Simulation summary

Crystal  Symmetry  System  Theory  Remark  Result
Al2 Mg1 Se4  R-3m, rhombohedral  2D form, 2-layer slab  rVV10  -  cleaving energy 0.30 J/m2
Mo5 Ta4  I4/mmm, tetragonal  -  HSE06  -  electronic density of states near the Fermi level (within about 0.2 eV) 0.510 states/eV per atom
Mn2As  F-43m  (110) surface, 3.9 Å film  PBEsol  doubtful  work function 4.38 eV
Bi1 Pt2 Sb1  P-6m2, hexagonal  -  HSE06  -  electronic density of states near the Fermi level (within about 0.4 eV) 0.430 states/eV per atom
C1 In5 N1 P3  Cm, monoclinic  -  PBEsol  -  ΔE_f 0.40 eV/atom
Hf1 Pt2 S10 Sn2  P3m1, trigonal  Ga replacing Sn (GaSn) (site 1 of 2), 1/6 substitution  PET-MAD-S 1.6 (machine-learned potential)  doubtful: it includes the strain energy of another functional's geometry  substitution energy 0.56 eV
Al2 Ge1 Mg1 O6  C2/c, monoclinic  (110) facet, 12.5 Å thick film  LDA  -  ionisation energy 6.73 eV
Cl6 K1 Li1 Mn1  P312, trigonal  (11-20) facet, 6.2 Å thick film  PBEsol+DMFT  -  largest paramagnetic-state d-shell local moment at long times 4.027 Bohr magnetons; largest equal-time local magnetic moment of any d shell 4.129 Bohr magnetons
Cd3 Mg2 S3 Te2  R3m, rhombohedral  (11-20) facet, 8.5 Å thick film  SCAN+rVV10  -  ionisation energy 5.74 eV
Y4ScS5  I4/mmm  neutral S vacancy (next to 6 Y), 50-atom cell, from the pure elements  LDA  doubtful: it includes the strain energy of another functional's geometry  formation energy E_f 4.89 eV
C3 Si1 Ta3 Ti1  Cm, monoclinic  neutral Ti-on-Ta antisite (TiTa) (site 3 of 3), 24 atoms per supercell  HSE12s  -  electronic density of states near the Fermi level (within about 0.4 eV) 0.254 states/eV per atom
Nb1 Si2 Ti2  P4/mbm, tetragonal  Sc replacing Ti (ScTi), 1/12 substitution  HSE06  doubtful: it includes the strain energy of another functional's geometry  substitution energy 0.59 eV